crystal; space group; system; theory; longitudinal modulus, as AMSET was given it [GPa]
Cu₂MgGeTe₄; I4̄2m, tetragonal; temperature: 900, bands: hse06, carriers: holes, doping: 19; strained cells' stresses (r2SCAN+rVV10); 81